* Fe2PtNi (space group Pmmm), +4.5% biaxial strain in the (010) plane: EAM (force field) total energy per atom referenced to zero strain -3.116 meV atom⁻¹, average in-plane normal stress (+ tensile, − compressive) -2.565 GPa
* Ga2Al2N3As (space group Pm), +2% uniaxial strain along [100]: PET-OMAD-S (machine-learned potential) total energy per atom referenced to zero strain 3.583 meV atom⁻¹, uniaxial tensile stress (negative in compression) 4.240 GPa
* BiSb3Se6 (space group R3m), -4.5% biaxial strain in the (0001) plane, other dimensions held: PET-OMat-S+D3(BJ) (machine-learned potential) total energy per atom referenced to zero strain 37.53 meV atom⁻¹, average in-plane normal stress (+ tensile, − compressive) -5.403 GPa
* PdPtNi6 (space group P4/mmm), +2.25% shear strain between [001] and [110]: EAM (force field) total energy per atom referenced to zero strain 1.834 meV atom⁻¹, shear stress 2.227 GPa
* Nb4W3Mo (space group Pm), -4.5% biaxial strain in the (001) plane, other dimensions held: PET-MAD-S 1.6 (machine-learned potential) total energy per atom referenced to zero strain 86.99 meV atom⁻¹, average in-plane normal stress (+ tensile, − compressive) -20.48 GPa
* MnB2 (space group P6/mmm), +2.25% biaxial strain in the (0001) plane, other dimensions held: DFT-PBEsol (remark: doubtful) total energy per atom referenced to zero strain 15.19 meV atom⁻¹
* AlTaO4 (space group Cmmm), -1% biaxial strain in the (100) plane: DFT (LDA) total energy per atom referenced to zero strain 4.730 meV atom⁻¹, average in-plane normal stress (+ tensile, − compressive) -6.904 GPa
* MgCdCu2O4 (space group Pm), +1.2% shear strain between [010] and [100]: DFT (r2SCAN) (remark: doubtful) total energy per atom referenced to zero strain 0.181 meV atom⁻¹, shear stress 0.358 GPa
* Sb2GeO5 (space group Cmc21), +1.5% shear strain between [100] and [001]: DFT-PBEsol total energy per atom referenced to zero strain 0.110 meV atom⁻¹, shear stress 0.171 GPa
* Nb2W2As3P5 (space group Cm), +2% uniaxial strain along [010], other dimensions held: DFT-PBEsol total energy per atom referenced to zero strain 5.059 meV atom⁻¹, uniaxial tensile stress (negative in compression) 4.975 GPa
* LaRu3SiSb (space group P-6m2), -0.8% uniaxial strain along [1-100]: PET-OMAD-S (machine-learned potential) total energy per atom referenced to zero strain 0.474 meV atom⁻¹, uniaxial tensile stress (negative in compression) -1.185 GPa
* SnGeO2 (space group P4/nmm), +1% uniaxial strain along [110]: rev-vdW-DF2 total energy per atom referenced to zero strain 0.848 meV atom⁻¹, uniaxial tensile stress (negative in compression) 1.897 GPa